Simulation summary

Cs₂H₆Pt(110) slab (Fm3̄m), 12.5 Å thick layer
functional: PBEsol
IP: 5.17 eV